DFT (r2SCAN) gives an O atom (bonded to 3 Ga; 2.38 Å from the defect) at interstitial H (charge -1; as H on metal; nearest metals Ga at 1.7 Å, Ga at 1.9 Å, Ga at 2.8 Å, Ga at 3.2 Å and Ga at 3.3 Å) in Ga2O3 in the amorphous phase (remark: such values missed their lab check; a learned potential made the glass; usually not the lowest form at this charge) a ¹⁷O QCC (C_Q) of 5.59 MHz and a η_Q of 0.35. harmonic transition-state theory on r²SCAN+rVV10//rev-vdW-DF2 predicts that the reaction Co(EtCp)2* → Co(cyclo[C(CHCH3)CHCHCHCH])(EtCp)* + H* on Co(0001) (remark: the same calculation in rev-vdW-DF2 missed its lab check on barriers; its magnetic state may differ from rev-vdW-DF2's; an adsorbate's ring lies on the surface, and has nearly left its metal) has a log10 of the reverse reaction rate per site in s⁻¹ at unit coverages and 300 °C of -0.7. rev-vdW-DF2 predicts that an ordered monolayer of the phosphonic acid C7H9O3P (R-PO(OH)2 → RPO3H* + H*, R = benzyl, H* on a surface anion) on pristine (0001) face of the α polymorph of Al2O3 (2.56 molecules per square nanometre, with 1 in the computational cell) (remark: not checked against measurements; protons moved, so the layer isn't quite the equation's product; includes a rearrangement of the surface) has a SAM formation energy per molecule vs the unfunctionalized surface and gas-phase precursor (negative if exothermic) of -4.71 eV and a monolayer formation energy per unit area from the uncoated surface and the gas (negative if favourable) of -12.0 eV/nm². DFT (r2SCAN) gives Mo incorporated on the Si sublattice in Si2Zr (space group Cmcm) (lowest-energy inequivalent site, rich limits bounded by the elemental phases or spontaneous vacancy formation, competing compounds not considered) (remark: not checked against measurements) a solution energy of Mo under Zr-rich conditions, relative to bulk Mo of 1.02 eV and a solution energy of Mo under Si-rich conditions, relative to bulk Mo of 1.81 eV. hybrid DFT (HSE06) predicts that a defect pair of O incorporated on the N sublattice and Ge incorporated on the Al sublattice in wurtzite AlN (charge +1, spin 1/2, about Cs symmetry, nucleus: N with 1 Ge at 1.90 Å and 3 Al at 1.90 to 1.93 Å, 1.9 Å from the atom with the most spin) (remark: this charge is never the stable one) has an isotropic part of the nitrogen-14 hyperfine tensor of 29.5 MHz, a ¹⁴N anisotropic hyperfine constant b (A∥ = a + 2b) of 5.45 MHz, an e²Qq/h (¹⁴N) of 1.80 MHz, a quadrupolar asymmetry parameter η_Q of 0.13, a net unpaired spin inside the atomic Voronoi polyhedron of 0.107 electrons and a s-orbital spin population in the atom's PAW sphere of 0.011 electrons. rev-vdW-DF2 gives inward diffusion of O at the Al-terminated NiAl(100) surface (the most weakly bound atom of an adsorbed layer of 10.6 O atoms/nm² (7 per cell), with the others left on the surface, from its most stable site up to 2.15 Å deep to that 2.15 to 4.3 Å deep) (remark: not checked against measurements; the layer reconstructs the surface, and other reconstructions may be lower; a whole plane shifted sideways, so it may depend on the slab's size; metastable, as a structure with a displaced host atom lies lower; the saddle leads to a state with a displaced host atom; not the effective barrier, as the route passes a lower minimum that would trap the atom) an E_TS − E_IS without zero-point energy of 1.57 eV. hybrid DFT (HSE06) predicts that interstitial O near the interface of Al2O3 on 4H-SiC(0001) (0.4 Å into the amorphous Al2O3 from interface 2, the C face, (000-1), of 4H-SiC against Al2O3, bonded to 1 C + 2 Si at charge +2, bonded to 1 Al + 1 C at charge -2) (remark: one site in one model; involves a charge that breaks a bond of the interface's own) has a net magnetic moment (spin only) in charge state -1 of 1 Bohr magnetons, a d_min of the O atom (bond to C, q = -1) of 1.399 Å, an IAO-based partial atomic charge on O at total charge -1 of -0.61 e and a Hirshfeld spin on the main spin-bearing atom, C, q = -1 of 0.14 Bohr magnetons. DD-PBE0 on HSE06 geometries gives a defect pair of the Si vacancy and vanadium incorporated on the Si sublattice in 4H-CSi (4H polytype, charge -1, spin 1, on the hexagonal site of Si and the quasi-cubic site of Si, about Cs symmetry, nucleus: V with 4 C at 1.77 to 2.01 Å, part of the defect, 3.1 Å from the atom with the most spin) a net unpaired spin inside the atomic Voronoi polyhedron of -0.061 electrons. transition-state theory with Eckart tunneling on r²SCAN-D4//ωB97X-D3(BJ) predicts that the gas-phase ligand exchange WO2Cl2 + BBr3 → WO2BrCl + BBr2Cl (remark: not checked against measurements) has a log10(k_∞/cm³ molecule⁻¹ s⁻¹) at 100 °C of -20.5, a log10(k_∞/cm³ molecule⁻¹ s⁻¹) at 200 °C of -19.5, a log10(k_∞/cm³ molecule⁻¹ s⁻¹) at 300 °C of -18.7 and a log10(k_∞/cm³ molecule⁻¹ s⁻¹) at 400 °C of -18.2. r²SCAN on HSE06 geometries predicts that C on O's site next to interstitial H in bixbyite In2O3 (space group Ia-3) (charge 0, spin 1/2, about C1 symmetry) (remark: this charge is never the stable one) has a total spin population on the C atoms of 0.64 electrons, a total spin population on the H atoms of 0.06 electrons, a total spin population on the In atoms of 0.05 electrons and a total spin population on the O atoms of 0.25 electrons. a collision-limit estimate on ωB97M(2)//PBE0-D3(BJ) gives the gas-phase reaction Ru(PF3)4 → Ru(PF3)3 + PF3 (remark: not checked against measurements; a ground state's spin is unsure) a log10 k_∞ (s⁻¹), upper bound, 200 °C of -1.3 and a log10 k_∞ (s⁻¹), upper bound, 300 °C of 2.3. rev-vdW-DF2 with spin-orbit coupling predicts that a parallel bilayer of CdCl2 in AbC AbC stacking (sites lettered from the bottom, anions in capitals) (remark: not checked against measurements) has a vacuum-aligned VBM at Γ (upper-side vacuum) of -8.072 eV, a layer-projected weight of the valence band maximum (VBM) on layer 1 from the bottom of 50 %, a layer-projected weight of the valence band maximum (VBM) on layer 2 from the bottom of 50 %, a conduction band edge at Γ with respect to the vacuum level above the slab of -4.473 eV, a layer 1 character of the conduction-band minimum (bottom layer = 1) of 50 % and a layer 2 character of the conduction-band minimum (bottom layer = 1) of 50 %. rev-vdW-DF2 predicts that a bilayer of PtSSe (S-Pt-Se from the bottom) in AbC AcB stacking (sites lettered from the bottom, anions in capitals) (remark: not checked against measurements) has a calculated band gap of 0.68 eV. DFT (r2SCAN) gives an ordered alloy with Cd on 1 of 16 W sites in W (space group Im-3m) (neutral W15Cd cell of symmetry Pm-3m, in tension along [100], other stresses relaxed) a true stress at 1% tensile strain of 3.60 GPa, a true stress at 2.5% tensile strain of 8.52 GPa, a true stress at 5% tensile strain of 15.5 GPa, a true stress at 7.5% tensile strain of 20.2 GPa, a true stress at 10% tensile strain of 22.6 GPa and a true stress at 12.5% tensile strain of 23.6 GPa. LAK on r²SCAN geometries gives an In atom (bonded to 5 O at 2.05 to 2.28 Å) in amorphous indium-zinc oxide (2:1 In:Zn) (sample 5, generated by quenching, no defect introduced) (remark: such values missed their lab check, which had only other elements; a learned potential made the glass) a C_Q (e²qQ/h) of ¹¹⁵In of -250 MHz. ωB97M-V/SMD//B3LYP-D4 with 12 explicit outer waters plus a DLPNO-CCSD(T) correction found without them predicts that the reaction [Ta(C2O4)(OH)4]⁻(aq) ⇌ [TaO(C2O4)(OH)3]²⁻(aq) + H⁺(aq) (ligand, in any protonation state: oxalate) (remark: the same calculation in ωB97M-V/SMD missed its lab check; the method's mean absolute error on like measurements is 1.9 log units) has a pK_a at 25 °C of 5.9. HSE06 on r²SCAN+rVV10 geometries gives 2H-MoS2 (space group P63/mmc) with Cl replacing 2.08% of the S atoms (7.7×10²⁰ cm⁻³) (bulk layered crystal, periodic neutral dopants, undoped r2SCAN+rVV10 lattice, site symmetry m, no SOC) (remark: not checked against measurements; another form is close in energy, and other methods may prefer it) an atom-projected weight of Cl at the conduction band edge E_C of 1.1 % and a CBM spin splitting (minority − majority) of 0.008 eV. binary-encounter-Bethe (BEB) theory on G0W0 levels//ωB97X-D3(BJ) gives gaseous TeH(iPr) (name: hydrido(isopropyl)tellurium) (remark: not checked against measurements) a 70 eV total electron ionisation (EI) cross-section of 15.0 Å², a 100 eV total electron ionisation (EI) cross-section of 14.0 Å², a 200 eV total electron ionisation (EI) cross-section of 10.6 Å², a 500 eV total electron ionisation (EI) cross-section of 5.97 Å² and a 1000 eV total electron ionisation (EI) cross-section of 3.56 Å². transition-state theory on r²SCAN+rVV10 with rev-vdW-DF2's prefactor predicts that a lone Hf atom on otherwise adsorbate-free θ-TaN(0001) with Ta as the outermost layer (remark: this method missed its lab check on barriers; the slab's magnetism may be an artefact) has an adatom hop rate per path along the easy diffusion direction at 25 °C of 2.8e+07 s⁻¹, an adatom hop rate per path along the easy diffusion direction at 100 °C of 2.6e+08 s⁻¹, an adatom hop rate per path along the easy diffusion direction at 250 °C of 3.2e+09 s⁻¹ and an adatom hop rate per path along the easy diffusion direction at 400 °C of 1.3e+10 s⁻¹. RPBE on r²SCAN geometries predicts that interstitial Nb diffusion in AlCTa2 (space group P6_3/mmc) (remark: not checked against measurements) has a migration barrier within the (001) plane of 1.20 eV, an upper bound on the migration barrier for three-dimensional diffusion of 6.58 eV and a dissolution energy of Nb at the rate-limiting saddle point (reference: bulk niobium) of 3.92 eV. r²SCAN+rVV10 gives a C atom (in a molecule with no bond to the surface; bonded to N and 3 C; one of 2 alike) of intact adsorbed W(NtBu)2(NMe2)2 on α-cristobalite SiO2(101) with 4.9 single silanols per nm² (coverage 0.61 per nm²) a r(C-N) of 1.45 Å, a bonded C–C distance of 1.53 Å and a height along the surface normal, measured from the adsorbate-free slab's topmost heavy atom of 2.7 Å. PBE0-D3(BJ)/SMD//B3LYP-D4 with 12 explicit outer waters predicts that the aqueous-phase conversion of [Sc(C6H4O2)(H2O)4]⁺ to [Sc(C6H4O2)(OH)(H2O)3] with release of H⁺ (ligand, in any protonation state: catecholate) (remark: the same calculation in ωB97M-V/SMD missed its lab check; the method's mean absolute error on like measurements is 2.2 log units) has a pK_a at 25 °C of 6.3. rev-vdW-DF2 predicts that NO on the (110) surface of molybdenum precovered with 2.7 CH2CHCH2 species per nm² (supercell area of 1.12 nm²) (remark: this method missed its lab check on clean surfaces) has an adsorption energy (negative values indicate binding) of -3.82 eV and a shift in adsorption energy vs. the clean surface (positive if weaker) of 0.00 eV. rev-vdW-DF2 predicts that CH3CH2I* → C2H5* + I* on acac-precovered Ir(111) (3.1 acac/nm²) (1.61 nm² cell, acac: acetylacetonate) (remark: this method missed its lab check on clean surfaces' barriers; the layer has a lower arrangement that the search missed; the layer rearranges into a higher form than its reference, and a lower one may exist; the search may have missed a lower arrangement of the layer; it binds differently on the clean surface; the clean surface's cell may differ in width; further bonds break past the saddle) has a change in transition-state energy from the clean surface, with both energies relative to the gas of 1.43 eV.